1. NiO (R-3m), neutral O interstitial, 28-atom cell: PBEsol net spin magnetic moment per cell 0.002 μ_B, largest local magnetic moment (spin contribution) 1.219 μ_B
2. NiPO3 (C2/m), neutral H interstitial, 30-atom cell: rev-vdW-DF2 (remark: not the ground state) net spin magnetic moment per cell 11 μ_B, largest local magnetic moment (spin contribution) 1.511 μ_B
3. sodium yttrium sulfide (R-3m), neutral Na-on-Y antisite defect (NaY), 28-atom host supercell: r2SCAN (remark: doubtful: the moment doesn't fit the electron count, so bands are partly filled on this k-mesh) net spin magnetic moment per cell 1.537 μ_B, largest local magnetic moment (spin contribution) 0.111 μ_B
4. lanthanum yttriate (P3m1), substitutional Ca impurity at the Y site (CaY), doped with 16.7% calcium: PBEsol (remark: doubtful) net spin magnetic moment per cell 0.000 μ_B, largest local magnetic moment (spin contribution) 0.000 μ_B
5. MgZnSe2 (P3m1), neutral Zn vacancy (site 1 of 3), 36-atom cell: WC (remark: doubtful: the moment doesn't fit the electron count, so bands are partly filled on this k-mesh) net spin magnetic moment per cell 0.586 μ_B, largest local magnetic moment (spin contribution) 0.052 μ_B
6. clinopyroxene magnesium metagermanate, substitutional Li impurity at the Mg site (LiMg) (site 1 of 2), doped with 12.5% lithium: LDA net spin magnetic moment per cell 1 μ_B, largest local magnetic moment (spin contribution) 0.242 μ_B
7. V2S2SeTe (P3m1), In substituting for V (next to 3 Se and 3 Te), 8.33% In: HSE03 net spin magnetic moment per cell 13.79 μ_B, largest local magnetic moment (spin contribution) 1.809 μ_B
8. tetragonal zirconium(IV) oxide, substitutional Cl impurity at the O site (ClO), 1 out of 16: PBE net spin magnetic moment per cell 1 μ_B, largest local magnetic moment (spin contribution) 0.504 μ_B
9. NaCl-type lithium bromide, substitutional Mn impurity at the Li site (MnLi), doped with 6.25% manganese: PBE net spin magnetic moment per cell 4.074 μ_B, largest local magnetic moment (spin contribution) 3.592 μ_B
10. CuZn2GaS4 (I-42m), substitutional Sn impurity at the Ga site (SnGa), 1 out of 4: PBEsol (remark: doubtful) net spin magnetic moment per cell 0.101 μ_B, largest local magnetic moment (spin contribution) 0.020 μ_B
11. Ge2SiN4 (I-42d), substitutional Ga impurity at the Ge site (GaGe), 1 out of 8: r2SCAN+D3(BJ) net spin magnetic moment per cell 1 μ_B, largest local magnetic moment (spin contribution) 0.085 μ_B
12. Ge5Si (P6_3mc), substitutional Mn impurity at the Si site (MnSi), 1 out of 6: PBE (remark: doubtful: the moment doesn't fit the electron count, so bands are partly filled on this k-mesh) net spin magnetic moment per cell 3.25 μ_B, largest local magnetic moment (spin contribution) 3.264 μ_B